r2SCAN predicts that hexagonal B2 C3 W5 (P-6m2, no. 187) has an average volume per atom of 10.8 Å^3/atom.

r2SCAN+rVV10 gives triclinic silver gallium aluminum fluoride Ag10GaAl5F28 (P-1, no. 2) a formation energy of -2.59 eV per atom.

r2SCAN predicts that orthorhombic barium platinum telluride Ba3PtTe2 (Fddd, no. 70) has an average volume per atom of 40.1 Å^3/atom.

r2SCAN gives tetragonal Pt2Zn intermetallic (I4/mmm, no. 139) an average volume per atom of 14.5 Å^3/atom.

r2SCAN predicts that a (211) slab of tetragonal mercury gallium selenide Hg6Ga2Se9 (P-4n2, no. 118) has a surface energy of 0.31 J/m^2.

Experiment gives ZrSiO4 (I41/amd) a density of 4.56 g/cm³ (zircon, theoretical density). PBE0 predicts that zircon-type ZrSiO4 has a calculated minimum direct band gap of 7.56 eV and a D_calc of 4.66 g/cm3.

HSE06 gives monoclinic Al1 Cd1 Ge1 In1 P4 (Pc, no. 7) a calculated minimum direct band gap of 2.28 eV, a calculated band gap with SOC of 2.09 eV, a D_calc of 4.12 g/cm3 and a decomposition energy (negative if stable) of 4 meV/atom.

r2SCAN+rVV10 predicts that Ba5Bi2Te2 (Cmcm) has an average volume per atom of 42.5 Å^3/atom.

r2SCAN+rVV10 predicts that trigonal potassium lanthanum indium telluride KLa3In2Te3 (P3m1, no. 156) has a net spin moment of 0.00 μB/atom.

In experiments on In2Se3 (phase not stated), the formation enthalpy is -82 kcal/mol (298 K). r2SCAN predicts that 3R β-diindium triselenide has a formation energy of -0.66 eV per atom.

r2SCAN gives Bi15CuTi15MoO56 (C2) an average volume per atom of 12.9 Å^3/atom.

r2SCAN gives cubic lutetium oxyhydride (F-43m, no. 216) a D_calc of 9.38 g/cm3, a decomposition energy (negative if stable) of -21 meV/atom and a cohesive energy of 5.64 eV per atom.